Simulation summary

Crystal, Symmetry, System, Theory, Result
silver manganese vanadium sulfide Ag3Mn3VS8, R-3m, -0.75% biaxial strain in the (0001) plane, DFT-PBEsol, DOS near EF (about ±0.4 eV) 0.577 states/eV per atom; spin polarisation in the vicinity of the Fermi level 14.82 %; largest atomic spin magnetic moment 3.046 μB; E(ε) − E(0) 0.431 meV per atom; average in-plane stress (tensile positive) -0.451 GPa
lead tin sulfide PbSnS3, Cmcm, -, DFT-HSE06, mean atomic volume 24 Å³ per atom
pyrite-type SiN2, -, -2.4% uniaxial strain along [001], DFT-PBEsol, mean atomic volume 7 Å³ per atom
titanium thallium bromide TiTlBr6, R-3, on the lattice of TiInBr6, DFT-r2SCAN, DOS near EF (about ±0.2 eV) 0.396 states/eV per atom